Simulation summary

Neutral H at an interstitial site (H_i) in tetragonal Ca-Pt-Ga-Sn compound Ca2Pt4GaSn3 (P-4m2, #115) (30-atom supercell) was studied in OFR2, where its density of states N(E) averaged over approximately EF ± 0.4 eV equals 0.440 states/eV per atom.
Bi on the Sn site (Bi_Sn) in tetragonal calcium tin phosphide Ca4SnP (P4/mmm, #123) (1 in every 4 substituted) was studied in r²SCAN, where its density of states N(E) averaged over approximately EF ± 0.4 eV equals 0.371 states/eV per atom.